First-principles data

1. SnGe₄Si [#44]: DFT-PBEsol longest distance from Si to its first shell of neighbours 2.565 Å
2. Ni₃PdGeSi₃ [#6], uniaxial strain ∥ [010]: +1%: DFT-PBE longest distance from Si to its first shell of neighbours 2.677 Å, mean transverse strain -0.454 %
3. Si4C3Ge [Pm], -2% biaxial strain in the (001) plane: DFT-PBEsol longest distance from Si to its first shell of neighbours 2.271 Å, strain normal to the (001) plane 1.624 %
4. Ti₃HfSi₈ [#21], (001) biaxial strain, ε = -1.2%: DFT-PBE longest distance from Si to its first shell of neighbours 3.304 Å, strain normal to the (001) plane 0.277 %